Compound  System  Method  Remark  Mo-C distance in the transition state (breaking bond) [Å]  Magnitude of the transition state's imaginary frequency (rigid slab) [cm-1]  Net Bader charge on the adsorbate in the transition state [e]  Zero-point correction to the forward barrier [eV]
reaction Mo(CH2CHCH2)Cp(CO)2* → MoCp(CO)2* + CH2CHCH2* on Mo(321) precovered with 6.6 CO per nm²  A = 1.67 nm²  rev-vdW-DF2  the barrier may be far too high, as the path may not begin at the reactant's lowest pose; the saddle is mainly another motion than the bond's breaking  2.60  37  -2.09  0.10